Calculated properties

We ran MACE-MPA-0 (machine-learned potential) on BaPb2SrO4 (space group Cmmm) and found that its Debye temperature Θ_D from the average sound velocity is 274.2 K. We ran DFT (r2SCAN) on the (11-20) surface of Mg2Pd4AuBi (space group R-3m) (4.5 Å film) and found that its density of electronic states g(E) within roughly 0.2 eV on either side of the Fermi level is 0.520 states/eV per atom. We ran MS0 on GaSi₃C₃N (space group Pm) and found that its calculated largest energy gap near the Fermi level is 3.171 eV and its calculated energy gap between occupied and unoccupied states is 3.171 eV. When the (100) surface of TeSO4 (space group Ima2) (9.9 Å film) is calculated with hybrid DFT (HSE06), the specific surface energy is 0.41 J m-2. When the (110) surface of Fr5Br2I3 (space group C2/m) (20.3 Å film) is calculated with r²SCAN+rVV10, the CBM depth below vacuum is 1.63 eV. When Ga substituting for Mg in B1 MgO (with 3.7% gallium) is calculated with DD-r²SCANH (remark: doubtful), the total magnetic moment per cell is 1 μB and the largest on-site spin moment is 0.440 μB. When the (010) surface plane of PdHfSi₂ (space group Pmc2₁) (7.0-Å-thick slab) is calculated with hybrid DFT (HSE06), the calculated band-gap energy is 0.00 eV. When the (100) surface of TlCuF3 (space group I4/mcm) (5.9 Å film) is calculated with DFT (LDA) (remark: doubtful), the density of electronic states g(E) within roughly 0.2 eV on either side of the Fermi level is 0.238 states/eV per atom.